aluminum at the Σ5 (210)[001] symmetric tilt grain boundary in fcc iridium (solute swapped for an Ir atom 2.8 Å from the plane of the boundary, one per 0.83 nm² of boundary area) was studied in r²SCAN (remark: this method missed its lab check), where its segregation energy relative to a substitutional site in bulk Ir (negative = favorable segregation) equals -0.16 eV.

Within RPBE, Zn at the coherent interface of Ir(111) with Ru(0001) (one solute atom per 0.77 nm², matched at 1:1 surface cells, rotated by 0°, Ru strained by 0.5% and 0.5%) (remark: not checked against measurements; an idealized interface, with no sites tried inside the Ru) is found to have a segregation energy at the most stable site, relative to a substitutional site in bulk Ir (negative = favorable segregation) of -0.01 eV.

interfacial Si in the Ir(111)/bcc-Ta(110) coincidence-lattice supercell (substitution at the Ir site under greatest compression, one solute per 0.77 nm², 6:5 surface-cell ratio, relative rotation 19.5°, Ta under 0.8% and -1.3% strain) was studied in r²SCAN (remark: not checked against measurements; an idealized interface, with no sites tried inside the Ta), where its segregation energy relative to a substitutional site in bulk Ir (negative = favorable segregation) equals -0.13 eV.

Within r²SCAN, Ag at the coincidence interface of Ir(111) with O-terminated α-quartz SiO2(0001) (one solute atom per 0.83 nm², matched at 13:4 surface cells, rotated by 13.9°, SiO2 strained by -0.4% and -0.4%) (remark: not checked against measurements; an idealized interface, with no sites tried inside the SiO2; the partner has distorted) is found to have a segregation energy at the most stable site, relative to a substitutional site in bulk Ir (negative = favorable segregation) of -1.73 eV.